Calculated properties

Q: What does r2SCAN+rVV10 give for Sr2SiS4 (Ama2)?
A: The mean electron mass is 1.10 electron masses.

Task: estimate the r2SCAN+U result for Na2LaCeTi4O12 (C2).
Answer: mean electron mass 0.93 electron masses

Task: estimate the r2SCAN+rVV10 result for C14H13BrN2O2S (P-1).
Answer: mean electron mass 7.70 electron masses

Task: estimate the r2SCAN+rVV10 result for Ba2Hf3S8 (C2/m).
Answer: mean electron mass 0.85 electron masses